Simulation summary

| Formula | System | Functional | Remark | Binding energy (positive if bound) relative to interstitial F 5.4 Å into the amorphous SiO2 (Fermi level at the VBM of Si) [eV] | Binding energy (positive if bound) relative to interstitial F 5.4 Å into the amorphous SiO2 (Fermi level at mid-gap of Si) [eV] | Binding energy (positive if bound) relative to interstitial F 5.4 Å into the amorphous SiO2 (Fermi level at the CBM of Si) [eV] |
|---|---|---|---|---|---|---|
| Si dangling bond with O_3 back-bonding and an added F, near the SiO<sub>2</sub>-on-Si(001) interface of model 2 | 2.6 Å deep in a-SiO<sub>2</sub>, measured from interface 1 | r2SCAN | one site in one model; the site was built around H, so may be tight; a lower structure may be missing; not checked against measurements | 4.04 | 3.67 | 3.29 |